DFT results

| compound | symmetry | case | functional | remark | result |
|---|---|---|---|---|---|
| FeAg2CuO4 | P2/m | neutral Cu vacancy, 32-atom cell, from the pure elements | PBEsol | - | E_form 1.45 eV |
| MgRhCu₂ intermetallic | P4/mmm | neutral Cu-on-Rh antisite defect (Cu_Rh), 32 atoms per supercell, pure elements as reference | PBEsol | - | E_form 0.20 eV |
| YPt3P | Pm | S substituting for P, 1 in 6 | r2SCAN+rVV10+SOC | doubtful: it includes the strain energy of another functional's geometry | ΔE_sub 1.22 eV |
| VRh₆Al intermetallic | P4/mmm | neutral H interstitial (Hᵢ), 32-atom supercell | HSE06 | - | DOS within ~0.4 eV of E_F 0.460 states/eV per atom |
| Sn3Ge5 | Fmm2 | Sb substituting for Ge (site 2 of 3), 1 in 20 | BEEF-vdW | - | DOS within ~0.4 eV of E_F 0.138 states/eV per atom |
| titanium platinum nickel silicide (Ti₆PtNiSi₈) | Pm | neutral Pt-on-Si antisite defect (Pt_Si) (site 4 of 8), 32-atom supercell | HSE06 | - | DOS within ~0.4 eV of E_F 0.437 states/eV per atom |
| CdClI | P2₁/m | isolated sheet, N = 3 layers | LDA | - | EA 4.26 eV |
| Au₂Cu intermetallic | I4/mmm | (001) facet, film thickness 17.2 Å | r2SCAN | - | theoretical energy band gap 0.00 eV |
| Mn2ZrCSi | Cmcm | Fe substituting for Mn, 1 in 12 | r2SCAN | - | DOS within ~0.4 eV of E_F 0.517 states/eV per atom; spin polarization P close to the Fermi level -5.34 %; total spin moment per cell 15.91 μ_B; largest single-site spin moment (m_max) 1.647 μ_B |
| Be₂Re intermetallic | - | thin (101̄0)-oriented layer, ~11 Å thick, outermost Be replaced by Ga | HSE06 | - | electron work function 4.36 eV |
| Ca4MgSe5 | R-3m | neutral Se interstitial, 40-atom cell, from the pure elements | optB88-vdW | doubtful: it includes the strain energy of another functional's geometry | E_form 1.87 eV |
| CuMoO₄-III | P1̄ | (100) facet, film thickness 9.3 Å | PBEsol | not the ground state | E_surf 2.38 J m⁻² |
| Y₂RuCo intermetallic | - | thin (110)-oriented layer, ~7 Å thick, outermost Co replaced by Cu | r2SCAN | - | electron work function 3.68 eV |
| TiRh₅ intermetallic | Cmmm | (100) facet, film thickness 7.6 Å | HSE06 | - | theoretical energy band gap 0.00 eV |
| WSe6ICl6 | P-1 | P substituting for Se (site 3 of 3), 1 in 12 | HSE06+D3(BJ) | - | ΔE_sub 0.62 eV |
| ordered In₀.₃₇₅Al₀.₆₂₅P | R3m | Ti-on-Al substitution (Ti_Al) (site 4 of 5), sublattice concentration 1/20 | HSE06 | doubtful | theoretical widest DOS gap near the Fermi level E_F 0.866 eV; theoretical ε(lowest unoccupied) − ε(highest occupied) 0.866 eV |
| ZrIr₂In intermetallic | I4/mmm | (100) facet, film thickness 8.6 Å | vdW-DF-C09 | doubtful: it includes the strain energy of another functional's geometry | E_surf 2.39 J m⁻² |
| Ir₂Al₃ intermetallic | P3̄m1 | neutral native Al interstitial (Alᵢ), 45-atom cell, Al-rich growth conditions | SCAN+rVV10 | doubtful: it includes the strain energy of another functional's geometry | E_form -1.42 eV |
| Ti₄PdAu intermetallic | P4/mmm | - | PBEsol | - | theoretical energy band gap 0.00 eV |
| zirconium tantalum selenide (Zr₃TaSe₈) | C2/m | - | optB88-vdW | - | DOS within ~0.4 eV of E_F 0.326 states/eV per atom |
| rubidium manganese selenide (RbMnSe₂) | I4̄m2 | (100) facet, film thickness 5.9 Å | MACE-MPA-0 (machine-learned potential) | - | E_surf 0.39 J m⁻² |
| barium gold antimonide (Ba₂AuSb) | P4/mmm | Sr-on-Ba substitution (Sr_Ba), sublattice concentration 1/16 | r2SCAN | - | lattice parameter along the a axis 5.794 Å; lattice constant c 4.187 Å; mean dopant-site bond length (CN = 8) 3.495 Å; per-atom volume change ΔV/V_0 -0.847 % |
| Sb₆Se₂Te₇ | Cm | isolated sheet, 1 monolayer | r2SCAN+D3(BJ) | - | ΔE_f -0.10 eV/atom |
| NpCl3 | P63/m | - | HSEsol | - | largest single-site spin moment (m_max) 3.943 μ_B |
| indium bismuth sulfide (In₃Bi₃S₈) | R3̄m | Pb-on-In substitution (Pb_In) (6-fold site), sublattice concentration 1/6 | r2SCAN | - | lattice parameter along the a axis 8.158 Å; lattice constant c 19.83 Å; mean dopant-site bond length (CN = 6) 2.956 Å; per-atom volume change ΔV/V_0 1.372 % |
| SrLa₂Ag intermetallic | P4mm | - | HSE06 | - | DOS within ~0.2 eV of E_F 1.109 states/eV per atom |
| WMo₃SSe₇ | Pm | neutral vacancy on the Mo sublattice (V_Mo) (site 3 of 3), 24-atom supercell | r2SCAN+rVV10 | - | average nearest-neighbor outward relaxation at the defect site 0.015 Å; largest displacement magnitude among host-lattice atoms 0.535 Å |
| NbFeIrNi intermetallic | Pmmm | Li-on-Ni substitution (Li_Ni), sublattice concentration 1/8 | PBEsol | - | ΔE_sub 1.16 eV |
| Ga₂NP | Cm | - | PET-MAD-S 1.6 (machine-learned potential) | - | volume per atom 15.5 Å³ per atom |
| Mg2Cd3Zn3S8 | Pm | neutral Zn-on-Cd antisite (site 1 of 3), 32-atom cell, from the pure elements | r2SCAN+SOC | doubtful: it includes the strain energy of another functional's geometry | E_form -0.29 eV |
| YPd₇ intermetallic | Fm3̄m | - | HSE06 | doubtful | DOS within ~0.4 eV of E_F 0.737 states/eV per atom |
| PdGeS₃ | Cmc2₁ | isolated sheet, N = 2 layers | r2SCAN+rVV10 | - | valence band maximum below the vacuum level 5.70 eV |